## PtCu3 (100) (space group I4/mmm), 7.4 Å thick layer
DFT-HSE06 results
N(E) within ~0.2 eV of EF: 0.234 states/eV per atom

## LiZn2GaO4 (space group I-42m), neutral Li-on-Zn antisite defect, 32-atom host supercell, chemical potentials taken from the elemental phases
DFT-PBEsol results
defect formation enthalpy ΔHf: 0.9 eV

## Ag8Al (100) (space group I4/mmm), 4.3 Å thick layer
r2SCAN+D4 results
remark: doubtful
E_vac − EF: 4.2 eV

## GaSe (space group P-6m2), B substituting for Se (site 1 of 2), 1 in 16
optB86b-vdW results
remark: doubtful: it includes the strain energy of another functional's geometry
substitutional energy: 3.9 eV

## SnGe3 (space group P-6m2), P atom occupying a Ge lattice site (site 4 of 6), 1/36 substitution
DFT-r2SCAN results
remark: doubtful
substitutional energy: 0.1 eV

## AuCu14Al (space group Amm2)
r2SCAN+SOC results
N(E) within ~0.4 eV of EF: 0.297 states/eV per atom

## Sc4STe5 (space group C2/m), (100) surface, 8.4 Å film
DFT (LDA) results
N(E) within ~0.2 eV of EF: 0.258 states/eV per atom

## NiB (110) (space group Pnma), 7.8 Å thick layer
BEEF-vdW results
N(E) within ~0.2 eV of EF: 0.410 states/eV per atom

## Nb3Ge2 (100) (space group P4/mbm), 13.6 Å thick layer
optB88-vdW results
remark: doubtful: it includes the strain energy of another functional's geometry
surface energy: 2.1 J/m²

## TiAl2 (space group I4/mmm), neutral Al vacancy, 27-atom cell, Ti-rich
DFT-r2SCAN results
defect formation enthalpy ΔHf: 1.2 eV

## 3R β-CuCNS (space group R3m), Br atom occupying a S lattice site, 1/8 substitution
mBEEF results
remark: doubtful: it includes the strain energy of another functional's geometry
substitutional energy: 3.2 eV

## Sc3As2Se (100) (space group Immm), 7.6 Å thick layer
DFT-HSE06 results
remark: doubtful: it includes the strain energy of another functional's geometry
surface energy: 1.3 J/m²

## Fr2AgF6 (space group Fm-3m)
DFT-HSE06 results
remark: doubtful: a missing or small moment may come from starting with too little spin, or none
N(E) within ~0.4 eV of EF: 0.607 states/eV per atom

## BaAu3In3 (space group Pmmn)
TM results
remark: doubtful: it includes the strain energy of another functional's geometry
ΔEf: -0.5 eV atom⁻¹

## Pb2Sn6Se7S (space group Cm)
SOGGA results
harmonic average of the effective mass of holes over crystal directions: 0.124 m₀

## Si5C (space group P2/m), Sb atom occupying a Si lattice site (site 3 of 5), 1/20 substitution
vdW-DF2 results
N(E) within ~0.4 eV of EF: 0.102 states/eV per atom